Simulation summary

[r2SCAN] RbTe2O6 (C2/m): V/N = 14.8 Å^3/atom